{"formula": "AgSc2Si2", "sg": "No. 127", "xc": "SCAN", "density of states within about 0.2 eV of the Fermi level [states/eV per atom]": 0.448}
{"formula": "ordered Ba0.5Ca0.5N2", "sg": "No. 5", "case": "-3% biaxial strain parallel to (001)", "xc": "DFT (PBEsol)", "lowest optical phonon at the zone centre (negative if imaginary) [cm⁻¹]": 123.9}
{"formula": "rock-salt SrO", "xc": "r2SCAN meta-GGA", "bulk modulus [GPa]": 94, "measured": "bulk modulus = 89.28 GPa (298 K, isothermal)"}
{"formula": "In2Ti6C", "sg": "No. 123", "xc": "rev-vdW-DF2", "density of states within about 0.2 eV of the Fermi level [states/eV per atom]": 1.153}
{"formula": "WZrGe2Si2", "sg": "No. 12", "xc": "r2SCAN meta-GGA", "resistivity at 300 K [μΩ cm]": 19}
{"formula": "PtLa2Si3", "sg": "No. 5", "xc": "HSEsol", "density of states within about 0.4 eV of the Fermi level [states/eV per atom]": 0.356}
{"formula": "ordered Sn0.25Si0.75", "sg": "No. 156", "case": "+0.75% biaxial strain parallel to (0001)", "xc": "HSE06 hybrid DFT", "remark": "doubtful", "calculated smallest direct gap [eV]": 0.600}
{"formula": "AlPtHfLi", "sg": "No. 216", "xc": "HLE17", "calculated smallest direct gap [eV]": 1.656}
{"formula": "ordered Ba2Si0.5Ge0.5Te4", "sg": "No. 6", "xc": "SCAN+rVV10", "formation energy [eV/atom]": -1.2}
{"formula": "fluorite-type Sn2Pt", "sg": "No. 225", "case": "+2.4% biaxial (110) strain at constant perpendicular cell length", "xc": "optB88-vdW", "lowest optical phonon at the zone centre (negative if imaginary) [cm⁻¹]": 93.72}
{"formula": "LiFeI4", "sg": "I-4", "xc": "DFT (PBEsol)", "remark": "not the ground state", "volume [Å³/atom]": 37}
{"formula": "IrNaSe2", "sg": "No. 164", "xc": "r2SCAN meta-GGA", "lattice constant a [Å]": 3.820, "lattice constant c [Å]": 6.495, "density [g/cm³]": 7.549, "mean distance to the nearest neighbour [Å]": 2.642}